{"compound": "RbTl2PbBr5", "space_group": "Immm", "method": "r2SCAN+rVV10", "main component Vzz of the EFG tensor at Pb [×10²¹ V/m²]": 4.82, "η of the EFG at Pb": 0.48}
{"compound": "TiYAs2", "space_group": "#166", "method": "DFT (r2SCAN)", "main component Vzz of the EFG tensor at As [×10²¹ V/m²]": -0.54, "η of the EFG at As": 0.00, "abs(CQ) for As [MHz]": 4.03, "max. NQR freq. (As) [MHz]": 2.01}
{"compound": "Al3Ga2Mg3", "space_group": "#194", "method": "DFT (r2SCAN)", "main component Vzz of the EFG tensor at Ga [×10²¹ V/m²]": -6.03, "η of the EFG at Ga": 0.00, "abs(CQ) for Ga [MHz]": 24.9, "max. NQR freq. (Ga) [MHz]": 12.5, "main component Vzz of the EFG tensor at Al [×10²¹ V/m²]": -0.77, "η of the EFG at Al": 0.50}
{"compound": "SnPbZn2Cs4", "space_group": "#38", "method": "DFT (r2SCAN)", "minimum Zn–Sn interatomic distance [Å]": 2.58, "minimum Zn–Pb interatomic distance [Å]": 2.64, "minimum Cs–Zn interatomic distance [Å]": 3.85}
{"compound": "HfCu3Se4", "space_group": "#215", "method": "DFT (r2SCAN)", "total DOS at the Fermi energy calculated with SOC [per eV per atom]": 0.96}
{"compound": "Cu2CaSi", "space_group": "#63", "method": "DFT (r2SCAN)", "worst-axis resistivity scaling figure of merit ρ0 × λ [×10⁻¹⁶ Ω m²]": 24.1}
{"compound": "Al2Ir3Mg", "space_group": "#65", "method": "DFT (r2SCAN)", "E_f [eV atom⁻¹]": -0.89}
{"compound": "Mn4ScSi2", "space_group": "#65", "method": "DFT (r2SCAN)", "smallest silicon–silicon separation d_min [Å]": 2.31, "minimum Mn–Si interatomic distance [Å]": 2.38, "minimum Sc–Si interatomic distance [Å]": 2.93}
{"compound": "La7AsBr12", "space_group": "#148", "method": "r2SCAN+rVV10", "average partial charge on lanthanum by Bader partitioning [e]": 1.61, "average partial charge on arsenic by Bader partitioning [e]": -2.19, "average partial charge on bromine by Bader partitioning [e]": -0.76}
{"compound": "C3H3N3S3", "space_group": "#2", "method": "r2SCAN+rVV10", "m* of holes at 7° from the c-axis [m₀]": 1.4, "valence-band hole effective mass at an angle of 6° to the reciprocal axis a* [m₀]": 3.0, "hole effective mass at 21° from the normal to the ac plane [m₀]": 7.6}
{"compound": "Zn2BaH6", "space_group": "#12", "method": "DFT (r2SCAN)", "E above hull [meV per atom]": 48, "cohesive energy [eV atom⁻¹]": 2.37, "mass density [g cm⁻³]": 4.05}
{"compound": "GaCr3", "space_group": "#123", "method": "DFT (r2SCAN)", "magnetisation μ0M [T]": 0.64, "DOS spin polarization at EF [%]": -67}
{"compound": "RhNi2W", "space_group": "#59", "method": "DFT (r2SCAN)", "smallest nickel–nickel separation d_min [Å]": 2.55, "minimum Ni–Rh interatomic distance [Å]": 2.57, "minimum W–Ni interatomic distance [Å]": 2.57}
{"compound": "ZrPb4Sb3O13", "space_group": "#160", "method": "DFT (r2SCAN)", "small-sphere absorption in water over the 400–700 nm range [μm²/μm³]": 1.8, "small-sphere absorption in water over the 700–1350 nm range [μm²/μm³]": 3.1}
{"compound": "CoTh2C", "space_group": "#63", "method": "DFT (r2SCAN)", "unscreened intraband plasma energy [eV]": 3.74, "lowest principal unscreened plasma frequency [eV]": 1.38, "ħω of the lowest plasmon [eV]": 13.81, "localised surface plasmon Q factor (−ε1/ε2) for 633 nm light": 0.06, "solar-weighted absorptance of an optically thick sample [%]": 40, "visible light transmittance of a 10 nm film [%]": 21}
{"compound": "BaMnTeO6", "space_group": "P312", "method": "hybrid DFT (HSE06)", "size of the largest magnetic moment inside any manganese atomic sphere [Bohr magnetons]": 2.65}
{"compound": "ZnNi2La2", "space_group": "#71", "method": "DFT (r2SCAN)", "remark": "metallic, and in good metals electrons carry most of the heat", "κe (Wiedemann–Franz, 300 K) [W/(m·K)]": 9.3, "B/G": 3.85, "longitudinal speed of sound [km/s]": 3.65, "shear sound velocity [km/s]": 1.60, "average sound velocity [km/s]": 1.81, "Debye temperature (ΘD) [K]": 197, "κL,min [W/(m·K)]": 0.51}
{"compound": "TlInGe2Cl8", "space_group": "P-1", "method": "r2SCAN+rVV10", "minimum Ge–Cl interatomic distance [Å]": 2.26, "minimum In–Cl interatomic distance [Å]": 2.38, "minimum Tl–Cl interatomic distance [Å]": 3.21}
{"compound": "AlCuMg14", "space_group": "#187", "method": "DFT (r2SCAN)", "plasma energy ħω_p [eV]": 5.29, "RMS Fermi velocity [×10⁵ m/s]": 8.12, "ρλ [×10⁻¹⁶ Ω m²]": 15.3, "minimum plasma frequency [eV]": 5.21, "highest plasma frequency ωp in any direction [eV]": 5.46, "ρλ product along the best axis [×10⁻¹⁶ Ω m²]": 14.9}
{"compound": "Al3Fe6Mn", "space_group": "#11", "method": "DFT (r2SCAN)", "plasma energy ħω_p [eV]": 3.95, "RMS Fermi velocity [×10⁵ m/s]": 3.92, "ρλ [×10⁻¹⁶ Ω m²]": 16.1, "minimum plasma frequency [eV]": 3.21, "highest plasma frequency ωp in any direction [eV]": 4.42, "ρλ product along the best axis [×10⁻¹⁶ Ω m²]": 12.4}
{"compound": "SnAu4CuMg2", "space_group": "#166", "method": "DFT (r2SCAN)", "E_f [eV atom⁻¹]": -0.31}
{"compound": "MnC4H4O4·4H2O", "space_group": "#2", "method": "r2SCAN+U+rVV10", "band gap pressure coefficient [meV/GPa]": -179, "theoretical bandgap volume deformation potential αV [eV]": 4.74, "theoretical hydrostatic deformation potential of the lowest direct gap (dE/d ln V) [eV]": 4.19, "d ln μ/d ln V of the magnetic moment μ": 0.00, "bulk modulus [GPa]": 26.6}
{"compound": "AgNi8Sc3", "space_group": "#160", "method": "DFT (r2SCAN)", "worst-axis resistivity scaling figure of merit ρ0 × λ [×10⁻¹⁶ Ω m²]": 13.4, "degree of spin polarization of the current [%]": -5}
{"compound": "Zn3Tl2Cl8", "space_group": "#12", "method": "r2SCAN+rVV10", "average volume per atom [A^3/atom]": 27.6}
{"compound": "C14H12ClNO2", "space_group": "#2", "method": "r2SCAN+rVV10 shifted to the HSE06 gap", "refractive index at 589 nm for light polarized at 17° to b": 1.61, "refractive index na at 589 nm": 1.89, "n (λ = 589 nm, E at 27° to c)": 2.19}
{"compound": "Ga2Ru3Fe", "space_group": "#123", "method": "DFT (r2SCAN)", "total magnetic moment per atom [μ_B/atom]": 0.00}
{"compound": "Al4Zn3AuCa2", "space_group": "#115", "method": "DFT (r2SCAN)", "E_f [eV atom⁻¹]": -0.38}
{"compound": "Co2BaGeAs", "space_group": "#107", "method": "r2SCAN + spin-orbit coupling", "μ_orb of Co (spins ∥ [110]) [Bohr magnetons]": 0.064, "Co orbital magnetic moment (spin quantization axis along c) [Bohr magnetons]": 0.046}
{"compound": "Ga4Ru2Y3", "space_group": "#12", "method": "DFT (r2SCAN)", "modulus of rigidity (G) [GPa]": 49.3, "E-modulus [GPa]": 127, "Poisson's ratio σ": 0.29, "mass density [g cm⁻³]": 6.93, "bulk modulus [GPa]": 99.7, "universal anisotropy index A^U": 1.1}
{"compound": "Bi3Ba", "space_group": "#12", "method": "r2SCAN+rVV10", "second-order elastic constant C11 [GPa]": 47.3, "second-order elastic constant C12 [GPa]": 24.0, "second-order elastic constant C13 [GPa]": 19.7, "second-order elastic constant C22 [GPa]": 54.4, "second-order elastic constant C23 [GPa]": 14.8, "second-order elastic constant C33 [GPa]": 58.5}
{"compound": "MoNa3O3F3", "space_group": "#146", "method": "r2SCAN shifted to the HSE06 gap", "direct absorption edge (α = 1 μm⁻¹) [eV]": 5.75, "theoretical absorption onset energy minus bandgap [eV]": 0.16, "direct absorption edge (α = 10 μm⁻¹) [eV]": 5.79, "direct absorption coefficient at 589 nm [per μm]": 0.00, "theoretical maximum power conversion efficiency of a 0.5 μm thick solar cell from direct absorption [%]": 0.0}
{"compound": "FeZr2P", "space_group": "#38", "method": "DFT (r2SCAN)", "maximum spin moment within an atomic sphere [Bohr magnetons]": 2.17}